{"formula": "GaB2N2P", "sg": "I-4m2", "case": "-1.5% biaxial strain in the (110) plane, other dimensions held", "xc": "HSE06 hybrid DFT", "calculated Eg (direct) [eV]": 1.910}
{"formula": "chalcopyrite copper indium telluride", "case": "ε_biax = -1.5% in the (110) plane", "xc": "BEEF-vdW", "lowest zone-center optical phonon frequency (negative if imaginary) [1/cm]": 43.63}
{"formula": "Au3Cd2", "sg": "I4/mmm", "xc": "GGA-PBEsol", "remark": "doubtful: it relaxed to a cell whose proportions differ from the given one's by over 8%", "mean density of states in a window of roughly ±0.2 eV centred on EF [states/eV per atom]": 0.273}
{"formula": "Cd2BiSbO6", "sg": "R-3", "xc": "r2SCAN meta-GGA", "formation enthalpy [eV per atom]": -1.38}
{"formula": "V3Pb", "sg": "Cmcm", "xc": "r2SCAN meta-GGA", "remark": "without LO-TO splitting", "highest optical phonon frequency at Γ [1/cm]": 285}
{"formula": "ordered Sn0.875Si0.125", "sg": "R3m", "xc": "HSE06 hybrid DFT", "calculated E_gap [eV]": 0.00}
{"formula": "In3Ga2As5", "sg": "R3m", "case": "-1.5% biaxial strain in the (0001) plane", "xc": "DFT-LDA", "total energy per atom referenced to zero strain [meV/atom]": 4.779, "mean in-plane normal stress in the tension-positive convention [GPa]": -2.057}
{"formula": "SnSc2Te4", "sg": "R-3m", "xc": "r2SCAN+rVV10", "mean atomic volume [Å³/atom]": 30.7}
{"formula": "Rh2AgIn", "sg": "P4/mmm", "xc": "PET-OMat-S (machine-learned potential)", "formation enthalpy [eV per atom]": -0.04}
{"formula": "Nb2CuAl", "sg": "I4/mmm", "xc": "PET-OMAD-S (machine-learned potential)", "remark": "doubtful: it relaxed to a cell whose proportions differ from the given one's by over 8%", "C11 [GPa]": 151.7, "C12 [GPa]": 164.9, "C13 [GPa]": 113.8, "C33 [GPa]": 210.4, "C44 [GPa]": 101.5}
{"formula": "ordered PbS0.5Se0.5", "sg": "I-42d", "xc": "GGA-PBEsol", "remark": "doubtful", "harmonic mean of the directional hole effective masses [m₀]": 0.556}
{"formula": "AlB2N3", "sg": "P3m1", "case": "at 2.5 GPa", "xc": "GGA-PBEsol", "mean atomic volume [Å³/atom]": 7.3}
{"formula": "TiPd2O6", "sg": "P-31m", "xc": "GGA-PBEsol", "C33 [GPa]": 239.9, "C44 [GPa]": 149.5, "VRH Poisson's ratio": 0.294, "longitudinal sound speed in the polycrystalline material [km/s]": 7.558, "polycrystalline transverse sound velocity [km/s]": 4.085, "elastic Debye temperature θD [K]": 625.1}
{"formula": "MnCo", "sg": "Pm-3m", "case": "+1.2% biaxial strain in the (110) plane", "xc": "MACE-MPA-0 (machine-learned potential)", "mean atomic volume [Å³/atom]": 12.1}
{"formula": "SiS2", "sg": "Pna21", "xc": "PET-OMat-S+D3(BJ) (machine-learned potential)", "relative energy E_rel (reference: I-42d structure) [meV/atom]": 22.81}
{"formula": "Cu2CdSnTe4", "sg": "I-42m", "xc": "HISS", "calculated E_gap [eV]": 1.14}